[r²SCAN+rVV10] ditantalum silicide (112)/barium(110) interface: work of separation (WoS) = 1.97 J/m2, wetting angle = 0 degrees, interfacial spacing d = 2.33 angstrom
[r²SCAN+rVV10] I4/mmm WSi2(101) on P21/c Ba2TiO4(010) (remark: this method failed a lab check: work of separation): work of interfacial separation = 0.95 J/m2
[r²SCAN+rVV10] rubidium hexachlorotellurate (111) [Fm-3m] with a tantalum triselenide (10-1) [P21/m] overlayer: shortest interfacial contact distance = 3.45 angstrom, dipole potential step across the interface = 0.08 eV
[r²SCAN with HSE06 band edges] 4H-SiC(0001) contacted by osmium (remark: this method failed its lab check): φBn = 2.19 eV, φBp = 0.94 eV
[r²SCAN] S substituting for Si at the NiSi(100)/Si(111) interface, 0.65×10¹⁴ cm⁻² (remark: an idealized interface; this method failed its lab check): ΔΦBn (doped − undoped) = -0.01 eV
[HSE06] Au/GaAs junction, Au(001) on GaAs(001), with Se_As at the interface, 1.56×10¹⁴ cm⁻² (remark: a lone dopant may differ; an idealized interface; the same calculation in r2SCAN failed its lab check on Si and Ge): Schottky barrier height for electrons, φBn = 0.49 eV, hole barrier height = 0.86 eV
[r²SCAN+rVV10] Pb(111) on TiSi2(010) (C54 structure): work of separation (WoS) = 1.23 J/m2, adhesion energy Wad (capped at twice the metal's surface energy) = 0.93 J/m2, wetting angle = 0 degrees, interfacial spacing d = 1.95 angstrom
[r²SCAN+rVV10 with HSE06 band edges] film of strontium telluride (100) [Fm-3m] on barium metasilicate (001) [P212121]: valence band offset (SrTe relative to BaSiO3) = 3.19 eV, conduction band offset (SrTe relative to BaSiO3) = -1.07 eV
[r²SCAN] amorphous B1O0.33N0.78 on 4H-SiC (remark: a learned potential made the glass): mass density of the insulator = 1.763 g/cm3, optical permittivity of the dielectric = 2.884
[r²SCAN with HSE06 band edges] 6H-SiC(0001) contacted by niobium monoboride (remark: this method failed its lab check): φBn = 1.15 eV, φBp = 1.76 eV
[r²SCAN] HfV/zirconia gate stack (remark: a learned potential made the glass): Φm of the separated electrode = 3.635 eV, work of separation W_sep without relaxation = 4.355 J/m2
[r²SCAN+rVV10] beryllium oxide (10-10) [P63mc] with a Bi3Se4(0001) [R-3m] overlayer (remark: this method failed a lab check: work of separation): work of interfacial separation = 0.29 J/m2
[r²SCAN+rVV10] indium(101) [I4/mmm] with a nickel monosilicide (111) [Pnma] overlayer: work of interfacial separation = 2.27 J/m2, shortest interfacial contact distance = 2.51 angstrom, work function difference (NiSi minus In) = 0.54 eV
[r²SCAN] crystalline CuNi/zirconia gate stack, interfacial oxygen 4.5 nm⁻² (remark: a learned potential made the glass; this method failed its lab check): effective workfunction Φ_eff = 5.441 eV
[r²SCAN+rVV10 with HSE06 band edges] film of yttrium fluoride (010) [Pnma] on magnesium germanide (110) [Fm-3m]: valence band offset (YF3 relative to Mg2Ge) = -7.40 eV, conduction band offset (YF3 relative to Mg2Ge) = 2.49 eV
[r²SCAN+rVV10] Ga4GeO8(001) [C2/m] with a SrBi2O4(100) [C2/m] overlayer: work of interfacial separation = 0.39 J/m2, shortest interfacial contact distance = 3.11 angstrom, dipole potential step across the interface = -0.71 eV